Computed values

We ran r2SCAN on He_i in CeRhAuSi (cerium rhodium gold silicide) (Cmcm) and found that its binding energy for single-He insertion is -1.39 eV, its volume change on inserting one He atom is 5.1 Å³ and its net cell magnetic moment change ΔM for one added He atom is 0.00 Bohr magnetons.
We ran r2SCAN on the YWSbO6 (010) surface (P212121) and found that its surface energy is 0.38 J/m2.
We ran r2SCAN on FeCo6Ge3 (iron cobalt germanide) (P21/m) and found that its E_f is 0.00 eV/atom.
When the Hf3Ti6Sn2C6Sb4 (0001) surface (P-31m) is calculated with r2SCAN, the r2SCAN E_ads(H2O, molecular) is -0.11 eV.
When Pd3Pb3Bi4 (I422) is calculated with r²SCAN+rVV10, the shear modulus of elasticity is 18 GPa and the E is 49 GPa.
We ran r2SCAN on Au2Hf2Ti2N3 (gold hafnium titanium nitride) (P-3m1) (non-spin-polarized) and found that its V/N is 13.2 Å^3/atom.
When the (10-10) surface plane of HfZr2WC4 (hafnium zirconium tungsten carbide) (P63/mmc) is calculated with r2SCAN, the E_vac − EF is 3.76 eV.
We ran r2SCAN on Ga2Mo3O12 (gallium molybdenum oxide) (R-3) and found that its calculated Eg is 4.06 eV.